Simulation summary

Crystal	Case	Functional	Remark	Isotropic hf interaction constant a of ⁶⁹Ga [MHz]	Axial hyperfine coupling constant b of ⁶⁹Ga (with A∥ = a + 2b) [MHz]
gallium nitride	In incorporated on the Ga sublattice next to Mn incorporated on the Ga sublattice, charge +2, spin 1, about C1 symmetry, nucleus: Ga with 4 N at 1.92 to 2.03 Å, 3.19 Å from the atom with the most spin	DD-PBE0 on HSE06 geometries	the isotropic part lacks core polarization	23.5	1.91